DFT results

[PBEsol (partly with r2SCAN force constants) + T-matrix and Boltzmann transport] 3C-SiC (space group F-43m), Ba on C's site, charge +4, no free-carrier scattering, 1e20 defects/cm³ (remark: the same calculation in r2SCAN missed its lab check on dopants that give free carriers; the defect's scattering is probably a little low; from a small supercell, whose images affect the defect strongly): lattice thermal conductivity at 200 K = 163 W/(m K), lattice thermal conductivity at 400 K = 117 W/(m K), lattice thermal conductivity at 600 K = 90.9 W/(m K)